{"formula": "monoclinic ordered In0.6Ga0.2Al0.2P", "sg": "Cm", "case": "at a pressure of 4 GPa", "xc": "r2SCAN", "remark": "without LO-TO splitting", "highest-frequency Γ mode without LO–TO splitting [cm⁻¹]": 452}
{"formula": "trigonal ScIn2N3", "sg": "P-3m1", "xc": "SOGGA", "frequency of the lowest Γ-point optical mode (negative values denote imaginary frequencies) [cm⁻¹]": 108.8}